{"compound": "HgBeTe2", "space_group": "I-42d", "method": "HSE", "theoretical minimum direct energy gap [eV]": 1.88, "theoretical band gap in the presence of spin-orbit coupling [eV]": 1.57, "crystallographic density Dx [g/cc]": 6.91, "E_compound − E_competing phases [meV atom⁻¹]": 24}
{"compound": "triclinic perovskite bismuth nickel oxide", "method": "derived from displacements and Berry phases for the dielectric response (r²SCAN+U)", "average polar-mode frequency ⟨ω⟩ [cm-1]": 149}